alpha-Al2O3, complex of oxygen-site carbon and aluminum-site gallium, minimum-energy configuration at every charge state
functional: r2SCAN
remark: not checked against measurements
transition level above valence band (0/-1): 2.72 eV
pressure coefficient of the transition level's height above the valence band (0/-1): 9 meV/GPa
pressure coefficient of the transition level's depth below the conduction band (0/-1): 41 meV/GPa

Al7BN8 in Cm, Ta on Al's site, an ordered alloy, on the 4b site with 4 N neighbours at a mean 1.90 Å
functional: G0W0 from r2SCAN + r2SCAN relaxation energies
remark: spin-orbit coupling matters here, and is left out; less sure for a partly filled d or f shell; a charge may not be stable; the carriers may be the host's own; the host's gap may be too narrow; not converged with the cell's size; not checked against measurements
transition level above valence band (-1/-2): 5.15 eV

ordered Mg0.75Cd0.25Te in P-43m, cadmium-site indium, alloy with ordered site occupancies
functional: HSE06
remark: spin-orbit coupling matters here, and is left out; a charge may not be stable; the host's gap may be too narrow; this method missed its lab check
transition level above valence band (+1/0): 2.20 eV
transition level below conduction band (+1/0): 0.56 eV
transition level above valence band (0/-1): 2.27 eV
transition level below conduction band (0/-1): 0.48 eV

HfSiO4 in I41/amd, vanadium (V, which isn't a vacancy) on Hf's site, net spin 1 μB at charge 0 and 2 μB at charge -1
functional: HSE06
transition level above valence band (0/-1): 2.52 eV
transition level below conduction band (0/-1): 4.72 eV

an adatom of In on free-standing monolayer 1T-SnSe2
functional: dielectric-dependent range-separated hybrid r2SCAN
remark: a shallow level, mostly set by the cell's size; depends on the cell's size; such values missed their lab check
transition level above valence band (+1/0): 1.58 eV
transition level below conduction band (+1/0): 0.78 eV
transition level relative to the vacuum level (+1/0): -5.46 eV

Ga7AlAs8 in F-43m, interstitial Au, an ordered alloy
functional: r2SCAN with HSE06 band edges
remark: a lower state may be missing; spin-orbit coupling matters here, and is left out; less sure for a partly filled d or f shell
transition level above valence band (+1/-1): 1.20 eV
transition level below conduction band (+1/-1): 0.28 eV

sphalerite (ZnS), palladium interstitial
functional: HSE06
remark: a lower state may be missing; less sure for a partly filled d or f shell; a charge may not be stable; the host's gap may be too narrow; this method missed its lab check
transition level above valence band (+2/+1): 0.11 eV
transition level below conduction band (+2/+1): 3.27 eV

substitutional Sb on the S site in freestanding 1T-ZrS2 monolayer
functional: HSE06
remark: such values missed their lab check
transition level above valence band (+2/+1): 0.95 eV
transition level below conduction band (+2/+1): 1.10 eV
transition level relative to the vacuum level (+2/+1): -6.16 eV
transition level above valence band (+1/0): 1.27 eV
transition level below conduction band (+1/0): 0.78 eV
transition level relative to the vacuum level (+1/0): -5.84 eV

C-type Y2O3, complex of oxygen-site fluorine and yttrium-site hafnium, minimum-energy configuration at every charge state
functional: HSE06
remark: not checked against measurements
transition level above valence band (0/-1): 5.41 eV
pressure coefficient of the transition level's height above the valence band (0/-1): 35 meV/GPa
pressure coefficient of the transition level's depth below the conduction band (0/-1): -6 meV/GPa

GaP, complex of gallium-site cadmium and gallium-site cadmium, minimum-energy configuration at every charge state
functional: HSE06
remark: the pair may not be bound; not checked against measurements
transition level above valence band (-1/-2): 0.60 eV
pressure coefficient of the transition level's height above the valence band (-1/-2): 5 meV/GPa
pressure coefficient of the transition level's depth below the conduction band (-1/-2): -25 meV/GPa

2H-MoS2 in P6_3/mmc, sulfur vacancy defect, net magnetization 0 μB (q = 0), 1 μB (q = -1)
functional: DD-r2SCAN
remark: may be a broken-symmetry spin state
transition level above valence band (0/-1): 0.75 eV
transition level below conduction band (0/-1): 0.62 eV

tetragonal SrTiO3, titanium vacancy defect, spin magnetic moments of 0 and 1 μB in charge states 0 and -1, respectively, metastable in charge state 0
functional: HSE06
remark: a lower electronic state was found; one charge is never the lowest (negative U); one charge would lose its carrier to a band; depends on the cell's size; the host itself traps this carrier about as well; may include a distortion of the host itself
transition level above valence band (0/-1): -0.02 eV
transition level below conduction band (0/-1): 3.38 eV

zinc-blende BN, boron-site cobalt, net magnetization 1 μB (q = +1), 2 μB (q = 0)
functional: HISS
remark: this method missed its lab check
transition level above valence band (+1/0): 1.11 eV
transition level below conduction band (+1/0): 5.54 eV

hexagonal La2O3 in P-3m1, lanthanum-site germanium, net magnetization 0 μB (q = -1), 1 μB (q = -2)
functional: HISS
remark: one charge is never the lowest (negative U); this method missed its lab check
transition level above valence band (-1/-2): 5.45 eV
transition level below conduction band (-1/-2): 0.44 eV

ordered Ga0.75Al0.25P in P-43m, aluminum-site antimony, alloy with ordered site occupancies
functional: G0W0 from r2SCAN + r2SCAN relaxation energies
remark: not converged with the cell's size; not checked against measurements
transition level above valence band (+2/+1): 1.25 eV
transition level above valence band (+1/0): 1.63 eV

ordered In0.75Al0.25As in P-43m, aluminum-site palladium, alloy with ordered site occupancies
functional: r2SCAN+rVV10 with HSE06 band edges
remark: spin-orbit coupling matters here, and is left out; less sure for a partly filled d or f shell; a charge may not be stable
transition level above valence band (+2/+1): 0.04 eV
transition level below conduction band (+2/+1): 1.00 eV

Ir_i in amorphous ZrSiO4, lowest-energy site per supercell, averaged over supercells
functional: DD-PBE0 on r2SCAN geometries
remark: not checked against measurements; a learned potential made the glass
transition level above valence band (+3/+2): 2.78 eV
transition level above valence band (+2/+1): 3.14 eV
transition level above valence band (+1/0): 4.53 eV
transition level above valence band (0/-1): 4.61 eV

4H-SiC, complex of silicon-site germanium and the hydrogen interstitial, quasi-cubic Si site, spin moment 1 μB in charge state 0 and 0 μB in charge state -1
functional: HSE06
remark: one charge is never the lowest (negative U); the pair isn't bound at some charges
transition level above valence band (0/-1): 1.22 eV
transition level below conduction band (0/-1): 1.92 eV

ordered Mg0.5Zn0.5Se in P-4m2, phosphorus interstitial, alloy with ordered site occupancies
functional: G0W0 from r2SCAN + r2SCAN+rVV10 relaxation energies
remark: a lower state may be missing; the guest may have taken a host atom's site; an unsure finite-size correction; the host's gap may be too narrow; not converged with the cell's size; not checked against measurements
transition level above valence band (+3/+1): 0.62 eV

interstitial Zr solute atom in hydrogen-containing amorphous silicon nitride (SiN:H, 20% H), lowest-energy site per supercell, averaged over supercells
functional: PBEsol on r2SCAN geometries
remark: not checked against measurements; the glass is a bond-switching model
transition level above valence band (+4/+2): 0.08 eV

Rh_i in amorphous AlN, lowest-energy site per supercell, averaged over supercells
functional: PBEsol on r2SCAN geometries
remark: not checked against measurements; a learned potential made the glass; charge or spin leaves the guest in some cells; inside a band
transition level above valence band (+2/+1): -0.15 eV

HfO2 in Pca21, Sr on Hf's site, net spin 2 μB at charge +2 and 1 μB at charge +1, in a metastable form at charge +1
functional: r2SCAN
remark: the same atoms are lower as another defect; one charge would lose its carrier to a band; the host itself traps this carrier about as well; this method missed its lab check
transition level above valence band (+2/+1): -0.03 eV
transition level below conduction band (+2/+1): 4.97 eV

ZnO, complex of oxygen-site nitrogen and the hydrogen interstitial, spin magnetic moments of 1 and 0 μB in charge states +1 and 0, respectively, metastable in charge state 0
functional: r2SCAN
remark: one charge would lose its carrier to a band; this method missed its lab check
transition level above valence band (+1/0): -0.06 eV
transition level below conduction band (+1/0): 1.31 eV

B1 PbSe, selenium-site iodine
functional: HSE06 + a hydrogenic model with r2SCAN's band mass
remark: spin-orbit coupling matters here, and is left out; this method missed its lab check
transition level above valence band (+1/0): 0.72 eV
transition level below conduction band (+1/0): 0.00 eV